First-principles data

Hf5Ge3 in No. 193, Be atom occupying a Ge lattice site, 1-in-12 replacement by r2SCAN+SOC => density of states within about 0.4 eV of the Fermi level 0.468 states/eV per atom
body-centered cubic vanadium metal, substitutional Ti atom, 3.12% Ti-doped by r2SCAN+D3(BJ) => density of states within about 0.4 eV of the Fermi level 1.558 states/eV per atom
HfNb2WN2 in No. 99 by r2SCAN => density of states within about 0.4 eV of the Fermi level 0.632 states/eV per atom
La2PtAl3 in No. 166 by r2SCAN+SOC => density of states within about 0.4 eV of the Fermi level 0.541 states/eV per atom